According to HSE06, an oxygen interstitial defect (O_i) in diamond cubic Si in No. 227 (ground-state structure at each charge state q) has a formation energy relative to the unstrained crystal at -1.5% hydrostatic volume strain, defect charge 0 of 116 meV, a formation energy relative to the unstrained crystal at +1.5% hydrostatic volume strain, defect charge 0 of -114 meV, a ΔEf at -2% biaxial strain in the (001) plane, lowest-energy defect orientation, q = 0 of 191 meV, a ΔEf at +2% biaxial strain in the (001) plane, lowest-energy defect orientation, q = 0 of -190 meV, a change in defect formation energy at -1% strain under uniaxial stress along [110] for charge state 0, most favorable orientation of -9 meV and a change in defect formation energy at +1% strain under uniaxial stress along [110] for charge state 0, most favorable orientation of -98 meV. At the HSE06 level, selenium at the nitrogen position (Se_N) in β-Si3N4 (ground-state structure at each charge state q) (remark: not checked against measurements) shows a formation energy relative to the unstrained crystal at -1.5% hydrostatic volume strain, charge +1, Fermi energy at the valence band edge of 276 meV, a formation energy relative to the unstrained crystal at +1.5% hydrostatic volume strain, charge +1, Fermi energy at the valence band edge of -274 meV, an E_form(ε_biax = -2%) − E_form(ε_biax = 0), (001) plane, q = +1, EF = EV of 532 meV, an E_form(ε_biax = +2%) − E_form(ε_biax = 0), (001) plane, q = +1, EF = EV of -540 meV, a ΔE_form (-1% strain, uniaxial stress ∥ [100], q = +1, EF at VBM, most stable orientation) of -4 meV and a ΔE_form (+1% strain, uniaxial stress ∥ [100], q = +1, EF at VBM, most stable orientation) of -193 meV. At the HSE06 level, Zn on Si's site in 4H-SiC in P63mc (in its lowest form at each charge) (remark: the spin is unsure; not checked against measurements) shows a formation energy relative to the unstrained crystal at -1.5% hydrostatic volume strain, defect charge 0 of 111 meV, a formation energy relative to the unstrained crystal at +1.5% hydrostatic volume strain, defect charge 0 of -111 meV, an E_form(ε_biax = -2%) − E_form(ε_biax = 0), (001) plane, q = 0 of 98 meV, an E_form(ε_biax = +2%) − E_form(ε_biax = 0), (001) plane, q = 0 of -160 meV, a change in defect formation energy at -1% strain under uniaxial stress along [100] for charge state 0, most favorable orientation of 19 meV and a change in defect formation energy at +1% strain under uniaxial stress along [100] for charge state 0, most favorable orientation of -32 meV. According to HSE06, the indium-vacancy pair (In_Ga–Vac_Ga) in monoclinic Ga2O3 (ground-state structure at each charge state q) (remark: the supercell may bias an open shell's anisotropy; not checked against measurements) has a formation energy relative to the unstrained crystal at -1.5% hydrostatic volume strain, charge -2, Fermi energy at the valence band edge of 137 meV, a formation energy relative to the unstrained crystal at +1.5% hydrostatic volume strain, charge -2, Fermi energy at the valence band edge of -153 meV, an E_form(ε_biax = -2%) − E_form(ε_biax = 0), (001) plane, q = -2, EF = EV of -47 meV, an E_form(ε_biax = +2%) − E_form(ε_biax = 0), (001) plane, q = -2, EF = EV of -240 meV, a formation energy change ΔE_form at the VBM for defect charge -2 (uniaxial stress ∥ [100], -1% strain) of 88 meV and a formation energy change ΔE_form at the VBM for defect charge -2 (uniaxial stress ∥ [100], +1% strain) of -94 meV. At the HSE06 level, the nitrogen-nitrogen pair (N_C–N_C) in cubic diamond (C) (ground-state structure at each charge state q) shows a formation energy relative to the unstrained crystal at -1.5% hydrostatic volume strain, defect charge 0 of 58 meV, a formation energy relative to the unstrained crystal at +1.5% hydrostatic volume strain, defect charge 0 of -58 meV, a ΔEf at -2% biaxial strain in the (001) plane, lowest-energy defect orientation, q = 0 of 113 meV, a ΔEf at +2% biaxial strain in the (001) plane, lowest-energy defect orientation, q = 0 of -158 meV, a change in defect formation energy at -1% strain under uniaxial stress along [110] for charge state 0, most favorable orientation of -92 meV and a change in defect formation energy at +1% strain under uniaxial stress along [110] for charge state 0, most favorable orientation of -162 meV. According to PBEsol, germanium at the nickel position (Ge_Ni) in B2 NiAl (remark: not checked against measurements) has a formation energy change ΔE_form for a -1.5% hydrostatic change in cell volume of 126 meV, a formation energy change ΔE_form for a +1.5% hydrostatic change in cell volume of -124 meV, a formation energy shift under -2% in-plane biaxial strain on (001) of 103 meV, a formation energy shift under +2% in-plane biaxial strain on (001) of -136 meV, a change in defect formation energy at -1% strain under uniaxial stress along [100] of 14 meV and a change in defect formation energy at +1% strain under uniaxial stress along [100] of -19 meV. At the HSE06 level, the carbon-hydrogen pair (C_O–H_i) in ferroelectric orthorhombic HfO2 (ground-state structure at each charge state q) (remark: not checked against measurements) shows a formation energy relative to the unstrained crystal at -1.5% hydrostatic volume strain, charge +1, Fermi energy at the valence band edge of 129 meV, a formation energy relative to the unstrained crystal at +1.5% hydrostatic volume strain, charge +1, Fermi energy at the valence band edge of -134 meV, an E_form(ε_biax = -2%) − E_form(ε_biax = 0), (001) plane, q = +1, EF = EV of 192 meV, an E_form(ε_biax = +2%) − E_form(ε_biax = 0), (001) plane, q = +1, EF = EV of -186 meV, a formation energy change ΔE_form at the VBM for defect charge +1 (uniaxial stress ∥ [100], -1% strain) of -11 meV and a formation energy change ΔE_form at the VBM for defect charge +1 (uniaxial stress ∥ [100], +1% strain) of 9 meV. At the HSE06 level, the phosphorus-vacancy pair (P_Si–Vac_O) in alpha-quartz SiO2 in No. 154 (ground-state structure at each charge state q) (remark: the supercell may bias an open shell's anisotropy; not checked against measurements) shows a formation energy relative to the unstrained crystal at -1.5% hydrostatic volume strain, defect charge 0 of -26 meV, a formation energy relative to the unstrained crystal at +1.5% hydrostatic volume strain, defect charge 0 of 22 meV, an E_form(ε_biax = -2%) − E_form(ε_biax = 0), (001) plane, q = 0 of -126 meV, a change in defect formation energy at -1% strain under uniaxial stress along [100] for charge state 0, most favorable orientation of -46 meV and a change in defect formation energy at +1% strain under uniaxial stress along [100] for charge state 0, most favorable orientation of 11 meV.